DFT results

Substitutional Cr on the Si site (CrSi) in BaSiF6 (space group No. 166) (under the most favorable growth conditions for the defect) was studied in r2SCAN with HSE06 band edges, where its formation energy with Fermi level in mid gap equals -1.12 eV.
Within r2SCAN with HSE06 band edges, Zr on Bi's site in AgBi4F13 (space group I-4) (in the growth that favours it most) is found to have a formation energy with Fermi level in mid gap of 1.16 eV.
Substitutional Ti on the Nb site (TiNb) in Sc11Nb3O24 (space group No. 1) (1a site (0.1, 0.58, 0.29), most favorable growth conditions for the defect) was studied in r2SCAN with HSE06 band edges (remark: further charges may be stable), where its formation energy with Fermi level in mid gap equals 0.10 eV.
Substitutional Al on the Ti site (AlTi) in Pb5Zr4TiO15 (space group No. 8) (under the most favorable growth conditions for the defect) was studied in r2SCAN with HSE06 band edges (remark: further charges may be stable), where its formation energy with Fermi level in mid gap equals 0.27 eV.
Within r2SCAN+rVV10 with HSE06 band edges, substitutional Nb on the Ti site (NbTi) in FeOCl-type TiNI (reservoirs: phases into which the host would decompose) (remark: further charges may be stable) is found to have a formation energy with Fermi level in mid gap of -0.37 eV.
Within r2SCAN with HSE06 band edges, substitutional Nb on the Ti site (NbTi) in Pb2ZrTiO6 (space group No. 160) (under the most favorable growth conditions for the defect) (remark: further charges may be stable) is found to have a formation energy with Fermi level in mid gap of -0.38 eV.
Substitutional Hf on the Ti site (HfTi) in anatase TiO2 (space group No. 141) (under the most favorable growth conditions for the defect) was studied in r2SCAN with HSE06 band edges (remark: further charges may be stable), where its formation energy with Fermi level in mid gap equals 0.42 eV.
Al on the Zn site (AlZn) in ZnAl10O16 (space group No. 160) (under the most favorable growth conditions for the defect) was studied in r2SCAN with HSE06 band edges, where its formation energy with Fermi level in mid gap equals -0.54 eV.
Within r2SCAN with HSE06 band edges, Te on V's site in BaV2TeO8 (space group P21/c) (site 4e at 0.49 0.16 0.41, in the growth that favours it most) (remark: further charges may be stable) is found to have a formation energy with Fermi level in mid gap of 1.49 eV.
Within r2SCAN with HSE06 band edges, substitutional Gd on the Hg site (GdHg) in Cu2HgSnS4 (space group No. 121) (under the most favorable growth conditions for the defect) (remark: further charges may be stable) is found to have a formation energy with Fermi level in mid gap of 1.07 eV.
Within r2SCAN with HSE06 band edges, W on Ta's site in Sr2GaTaO6 (space group I4/m) (in the growth that favours it most) (remark: further charges may be stable) is found to have a formation energy with Fermi level in mid gap of -0.52 eV.
Within r2SCAN with HSE06 band edges, substitutional Ta on the Zr site (TaZr) in SrZrF6 (space group No. 67) (under the most favorable growth conditions for the defect) is found to have a formation energy with Fermi level in mid gap of -1.33 eV.
Substitutional Sb on the Sn site (SbSn) in Ti2SnO6 (space group No. 162) (under the most favorable growth conditions for the defect) was studied in r2SCAN with HSE06 band edges, where its formation energy with Fermi level in mid gap equals -0.93 eV.
Within r2SCAN with HSE06 band edges, substitutional K on the Ga site (KGa) in wurtzite GaN (under the most favorable growth conditions for the defect) is found to have a formation energy with Fermi level in mid gap of 6.30 eV.
Within r2SCAN with HSE06 band edges, Cl on F's site in α-KHF2 (space group I4/mcm) (in the growth that favours it most) is found to have a formation energy with Fermi level in mid gap of 0.78 eV.
Si on Al's site in MgAl2O4 (space group Cmcm) (in the growth that favours it most) was studied in r2SCAN with HSE06 band edges, where its formation energy with Fermi level in mid gap equals 0.88 eV.
Sn on Bi's site in Bi4Ti3O12 (space group Pc) (site 2a at 0.45 0.25 0.74, in the growth that favours it most) was studied in r2SCAN with HSE06 band edges, where its formation energy with Fermi level in mid gap equals 0.67 eV.
Within r2SCAN with HSE06 band edges, substitutional Mg on the Ga site (MgGa) in Sr2CuGaO3S (space group No. 129) (under the most favorable growth conditions for the defect) is found to have a formation energy with Fermi level in mid gap of -0.30 eV.
Substitutional Al on the Ti site (AlTi) in Ti2O(PO4)2 (space group No. 2) (2i site at (0.14, 0.38, 0.31), under the growth conditions most favorable for the defect) was studied in r2SCAN with HSE06 band edges (remark: further charges may be stable), where its formation energy with Fermi level in mid gap equals 0.73 eV.
An O-site vacancy (VO) in N-Nb2O5 (4i site at (0.3, 0, 0.78), under the growth conditions most favorable for the defect) was studied in r2SCAN with HSE06 band edges (remark: further charges may be stable; By its imaginary polar vibration the perfect crystal would distort at 0 K, and these numbers are for the undistorted form), where its formation energy with Fermi level in mid gap equals -0.48 eV.
Gd on Zn's site in Zn2SnSiP4 (space group I-4) (site 2c at 0 0.5 0.25, in the growth that favours it most) was studied in r2SCAN with HSE06 band edges, where its formation energy with Fermi level in mid gap equals 2.15 eV.
Within r2SCAN with HSE06 band edges, substitutional Cl on the O site (ClO) in ZnO (space group No. 186) (Wyckoff 2b, x = 1/3, y = 2/3, z = 0.29, at the chemical potential limit most favourable to the defect) (remark: further charges may be stable) is found to have a formation energy with Fermi level in mid gap of -0.48 eV.
Within r2SCAN with HSE06 band edges, substitutional Co on the Sb site (CoSb) in Ba2BiSbO6 (space group No. 12) (under the most favorable growth conditions for the defect) (remark: further charges may be stable) is found to have a formation energy with Fermi level in mid gap of 0.26 eV.
Within r2SCAN with HSE06 band edges, V on Sr's site in Ba4SrO5 (space group I4/m) (in the growth that favours it most) (remark: further charges may be stable) is found to have a formation energy with Fermi level in mid gap of -1.21 eV.
Within r2SCAN with HSE06 band edges, a native Sr interstitial (Sr_i) in BaSr2O3 (space group No. 164) (under the most favorable growth conditions for the defect) (remark: further charges may be stable) is found to have a formation energy with Fermi level in mid gap of 1.75 eV.
Within r2SCAN+rVV10 with HSE06 band edges, substitutional N on the O site (NO) in orthorhombic antiperovskite Sr3SiO (under the most favorable growth conditions for the defect) is found to have a formation energy with Fermi level in mid gap of 0.07 eV.
Substitutional Sc on the Hf site (ScHf) in HfO2 (space group No. 137) (under the most favorable growth conditions for the defect) was studied in r2SCAN with HSE06 band edges, where its formation energy with Fermi level in mid gap equals -0.46 eV.
Substitutional La on the Ba site (LaBa) in Ba2OSe (space group No. 31) (2a site (0, 0.07, 0), most favorable growth conditions for the defect) was studied in r2SCAN+rVV10 with HSE06 band edges (remark: further charges may be stable), where its formation energy with Fermi level in mid gap equals -0.60 eV.
An O-site vacancy (VO) in MgCdO2 (space group No. 166) (under the most favorable growth conditions for the defect) was studied in r2SCAN with HSE06 band edges (remark: further charges may be stable), where its formation energy with Fermi level in mid gap equals 0.21 eV.
Within r2SCAN with HSE06 band edges, substitutional La on the Ba site (LaBa) in BaNiO2 (space group No. 63) (under the most favorable growth conditions for the defect) (remark: further charges may be stable) is found to have a formation energy with Fermi level in mid gap of 1.02 eV.
Within r2SCAN with HSE06 band edges, a native Zn interstitial (Zn_i) in SrZnF4 (space group No. 88) (under the most favorable growth conditions for the defect) (remark: further charges may be stable) is found to have a formation energy with Fermi level in mid gap of -0.89 eV.
A native Sc interstitial (Sc_i) in Sc6WO12 (space group No. 148) (under the most favorable growth conditions for the defect) was studied in r2SCAN with HSE06 band edges (remark: further charges may be stable), where its formation energy with Fermi level in mid gap equals 0.39 eV.